First-principles data

Compound  Symmetry  Theory  Result
AlPt9Ta2  P4/mmm  GGA-PBEsol  density of states within about 0.4 eV of the Fermi level 0.644 states/eV per atom
C3Cr2N5Ti6  P1  DFT-LDA  density of states within about 0.4 eV of the Fermi level 0.378 states/eV per atom; spin polarisation near the Fermi level 1.98 %; largest spin moment on one atom 1.933 μB
AlMn4Ti  F-43m  vdW-DF2  density of states within about 0.4 eV of the Fermi level 1.263 states/eV per atom
N7Ti2Zr5  I4/mmm  HSEsol  density of states within about 0.4 eV of the Fermi level 0.308 states/eV per atom; shear modulus (Hill average) 180.8 GPa; Young's modulus (Hill average) 448.5 GPa; elastic constant C11 521.4 GPa; elastic constant C12 225.9 GPa; elastic constant C13 124.4 GPa